Task: estimate the HSE06 on r2SCAN geometries result for MgZnO2(Pmc21):Ce_Mg 6.25%, 1.3×10²¹ cm⁻³ (ordered alloy, periodic dopants in charge state q = 0, undoped lattice parameters from r2SCAN, w/o SOC) (remark: not checked against measurements).
Answer: mean energy of the majority-spin Ce f level in the conduction band (above the valence band edge) 6.26 eV, bottom of the majority-spin Ce f level in the conduction band (above the valence band edge) 6.04 eV, top of the majority-spin Ce f level in the conduction band (above the valence band edge) 6.49 eV, filling of the majority-spin Ce f level in the conduction band 0.0 % and share on Ce of the majority-spin Ce f level in the conduction band 38 %